Simulation summary

[PySCF (PBE-D3)] H₂O bound to a mixed Si–Ge dimer on the silicon (100) surface at an applied strain of +1%: binding energy of the molecularly adsorbed state = 0.680 eV, energy barrier for H migration = 0.171 eV, E_bind (dissociative adsorption) = 2.37 eV, energetic stabilisation on dissociation of the adsorbate = 1.69 eV
[DFT-PBEsol] Ca1 Na2 O12 P4 (space group P4/nbm): energy of the relaxed 5d state of Ce³⁺ = 3.79 eV
[DFT-r2SCAN] Bi1 Lu1 O8 P2 (space group I-4m2): atomic volume = 12 A^3/atom
[VASP (LDA)] Hg knocked out of GaSb at +1% strain: recombination barrier = 0.106 eV, defect-pair relaxation volume = -9.23 Å^3
[VASP (PBEsol with hybrid band edges)] CuAlO₂ co-doped with 10^15.7 cm⁻³ Mg and 10^16 cm⁻³ Ag and grown at 1100 °C with an anion share of 0.2 and a Cu share of 0.9 (remark: in holes, at the solubility limit): log10 of the maximum achievable doping in cm⁻³ = 17.48
[DFT-r2SCAN] Ba2 Lu1 O6 Ta1 (space group Fm-3m): total magnetic moment per atom = 0.0 μB/atom
[r²SCAN+rVV10] Al1 H4 I1 Sr1 (space group P-1): formation energy from the elements = -0.6 eV/atom
[r²SCAN+U] Na1 Ni3 O6 (space group C2/m): atomic volume = 11 A^3/atom